DFT results

We ran r2SCAN on Ti$_2$NbN$_3$ (space group #139) and found that its mean atomic volume is 10.0 Å^3/atom.

When RbKO (space group P4/nmm) is calculated with LDA, the mean atomic volume is 21.3 Å^3/atom.

When ZrNbO4 (space group R-3m) (-0.75% uniaxial strain along [11-20]) is calculated with PBE, the mean atomic volume is 10.9 Å^3/atom.

When InGaPAs (space group #156) (ε$_{biax}$ = +2.4% in the (0001) plane) is calculated with PET-OMAD-S (machine-learned potential), the mean atomic volume is 25.0 Å^3/atom.